Simulation summary

the reaction cyclo[C(CH2CH3)CH(O)CHCHCH]* + O* → cyclo[C(CHCH3)CH(O)CHCHCH]* + OH* on Rh(100) by harmonic transition-state theory on r²SCAN+rVV10//rev-vdW-DF2 (remark: the same calculation in rev-vdW-DF2 missed its lab check on barriers) → log10 of the forward rate coefficient in s⁻¹ per surface site at 200 °C, for unit coverages of the reactants 2.6, log10 of the forward rate coefficient in s⁻¹ per surface site at 300 °C, for unit coverages of the reactants 4.3, log10 of the forward rate coefficient in s⁻¹ per surface site at 400 °C, for unit coverages of the reactants 5.5, log₁₀(k_−1/s⁻¹), reverse step, per site with θ = 1 for each reacting adsorbate, T = 300 °C 3.0
reaction Mo(CH2CHCH2)Cp(CO)2* → Mo(cyclo[CCHCHCHCH])(CH2CHCH2)(CO)2* + H* on Mo(110) precovered with 9.1 CO per nm², surface cell area 1.75 nm² by harmonic transition-state theory on optB88-vdW//rev-vdW-DF2 (remark: the same calculation in rev-vdW-DF2 missed its lab check on clean surfaces' barriers; the barrier may be far too high, as the path may not begin at the reactant's lowest pose; may be too fast, as any rise to the separated fragments isn't counted) → base-10 logarithm of the forward reaction rate constant in s⁻¹ at 200 °C -11.3, base-10 logarithm of the forward reaction rate constant in s⁻¹ at 300 °C -6.9, base-10 logarithm of the forward reaction rate constant in s⁻¹ at 400 °C -3.8
surface reaction CH3OH* → CH2OH* + H* on the (111) face of iridium at an initial methylcyclopentadienyl (MeCp) coverage of 1.9 nm⁻², surface cell area 1.61 nm² by harmonic transition-state theory on optB88-vdW//rev-vdW-DF2 (remark: the same calculation in rev-vdW-DF2 missed its lab check on clean surfaces' barriers) → base-10 logarithm of the forward reaction rate constant in s⁻¹ at 200 °C 3.4, base-10 logarithm of the forward reaction rate constant in s⁻¹ at 300 °C 4.8, base-10 logarithm of the forward reaction rate constant in s⁻¹ at 400 °C 5.8, log₁₀(k_−1/s⁻¹), reverse step, per site with θ = 1 for each reacting adsorbate, T = 300 °C 5.5
reaction Ru(dmpd)2* + H* → Ru(dmpd)* + Hdmpd* on Ru(0001) precovered with 5.0 H per nm², 1.59 nm² cell, Hdmpd: 2,4-dimethyl-1,3-pentadiene, dmpd: 2,4-dimethylpentadienyl by harmonic transition-state theory on rev-vdW-DF2 (remark: this method missed its lab check on clean surfaces' barriers; the search may have missed a lower arrangement of the layer; only an estimate, as no saddle converged; may be too fast, as any rise to the separated fragments isn't counted) → log10 of the forward rate coefficient in s⁻¹ per surface site at 200 °C, for unit coverages of the reactants 5.7